{"formula": "gamma-manganese(IV) oxide", "sg": "C2/m", "xc": "r2SCAN", "spin-phonon frequency shift Δω at Γ [cm^-1]": 52, "wavenumber of the softest optical mode at Γ across the two spin configurations [cm^-1]": 105}
{"formula": "tetragonal FeCo2LiO4", "sg": "I-42m", "xc": "r2SCAN", "spin-phonon frequency shift Δω at Γ [cm^-1]": 16, "wavenumber of the softest optical mode at Γ across the two spin configurations [cm^-1]": 149}